formula & symmetry & system & theory & remark & result \\
\hline
Au2KLiS2 & #38 & (001) in-plane biaxial strain of -0.8% & GGA-PBE & - & lattice parameter b 5.824 Å; c-axis lattice parameter 8.515 Å; crystallographic density D_x 5.291 g/cc; average nearest-neighbour interatomic distance 2.512 Å; smallest first-neighbour distance of potassium 3.033 Å; maximum first-shell bond length around potassium 3.745 Å \\
AlB2P3 & #42 & - & rev-vdW-DF2 & doubtful & lattice parameter b 7.445 Å \\